ωB97M-V//r2SCAN+rVV10 run on Si(100)(2×1)-H, one H atop each dimer atom, etch step (*Ge)2(*GeH)SiF + HF(g) + H2O(g) → (*Ge)(*GeH)SiF2 + *GeH + H2O(g) (HF breaking the Si-Ge back bond, with H2O as the proton's relay; Ge in place of three of the site's Si neighbours), 1.18 nm^2 surface supercell (remark: r2SCAN+rVV10 missed its lab check on barriers; a higher saddle may lie on the way; the saddle covers only a later part of the step) finished: Ea from the adsorbed state = 1.26 eV, apparent activation barrier relative to the separated reactants = 0.41 eV
RPBE//r2SCAN+rVV10 run on 1 ML H(fcc)/Co(0001), reaction H2 → H* + H*, simulation cell cross-section 0.84 nm² (remark: r2SCAN+rVV10 missed its lab check on barriers) finished: activation barrier relative to the adsorbed state = 1.59 eV, ΔETS (vs. separated reactants) = 1.61 eV
rev-vdW-DF2//r2SCAN+rVV10 run on bare C54-TiSi2(001), reaction Mo(NtBu)2(NMe2)2 → Mo(NtBu)(NMe2)2* + NtBu* (Mo(NtBu)2(NMe2)2 = bis(tert-butylimido)bis(dimethylamido)molybdenum), 1.57 nm² cell (remark: r2SCAN+rVV10 missed its lab check on barriers; a lower path may exist; includes a rearrangement of the surface; other bonds change too; the adsorbed molecule has a nearly broken bond; the slab has a lower form) finished: activation barrier relative to the adsorbed state = 0.20 eV
optB88-vdW//r2SCAN+rVV10 run on a-SiO₂ (4.1 OH/nm²), reaction O-H* + MoCp2H2 → O-MoH2(C5H5)* + CpH (MoCp2H2 = bis(cyclopentadienyl)dihydridomolybdenum), simulation cell cross-section 1.45 nm² (remark: r2SCAN+rVV10 missed its lab check on barriers; one patch of a glass that a learned potential made; the adsorbed and transition states count from slightly different forms of the surface; the reference surface relaxed to a lower form; the slab has a lower form) finished: activation barrier relative to the adsorbed state = 1.08 eV
RPBE//r2SCAN+rVV10 run on Si(001)-(2×1):H, reaction H* + H* → H2(g) (recombinative desorption) at neighbouring atoms of two dimers in one row (Si-H and C-H), periodic surface cell, 2.36 nm² (remark: r2SCAN+rVV10 missed its lab check on barriers) finished: activation energy = 2.98 eV, reverse activation energy from the adsorbed products = 0.47 eV
RPBE//r2SCAN+rVV10 run on pristine TiN(100), reaction SiMe2(nBu)(NMe2) → C8H20NSi* + H* (by C-H scission, with the H going to the surface's N; SiMe2(nBu)(NMe2) = butyl(dimethylamino)dimethylsilane), simulation cell cross-section 1.16 nm² (remark: r2SCAN+rVV10 missed its lab check on barriers; crowded by its periodic images) finished: activation barrier relative to the adsorbed state = 1.35 eV, ΔETS (vs. separated reactants) = 2.28 eV
rev-vdW-DF2//r2SCAN+rVV10 run on bare (111) face of copper, reaction PhCOOH → C7H5O2* + H* (by O-H scission; PhCOOH = benzoic acid), simulation cell cross-section 0.88 nm² (remark: r2SCAN+rVV10 missed its lab check on barriers) finished: activation barrier relative to the adsorbed state = 0.80 eV, ΔETS (vs. separated reactants) = 0.13 eV
r2SCAN+rVV10 run on bare (110) face of molybdenum, reaction SiMe3(OMe) → C4H11OSi* + H* (by C-H scission; SiMe3(OMe) = methoxytrimethylsilane), simulation cell cross-section 1.12 nm² (remark: this method missed its lab check on barriers) finished: activation barrier relative to the adsorbed state = 0.46 eV, ΔETS (vs. separated reactants) = -0.59 eV